Within HSE, Ti₄CuGaN₂ (P6̄m2, no. 187) (remark: doubtful: it includes the strain energy of another functional's geometry) is found to have a ΔH_f of -1.1 eV atom⁻¹.
Within GGA-PBEsol, a neutral O vacancy (5-fold site) in Ca6InO8 (Fm-3m) (30-atom cell, from the pure elements) is found to have an E_f of 0.7 eV.
Within r²SCAN, a neutral sulfur-site vacancy (VS) (6-fold site) in Ba₆ZrS₈ (Fm3̄m, no. 225) (supercell of 30 atoms) (remark: doubtful) is found to have a total magnetization of the cell of 0.250 μB and a maximum atom-resolved spin moment of 0.007 μB.
Within r²SCAN, the (010) surface of Y2IrNi (Amm2) (11.6 Å film) is found to have a near-Fermi-level density of states (DOS, window half-width ≈ 0.2 eV) of 0.661 states/eV per atom.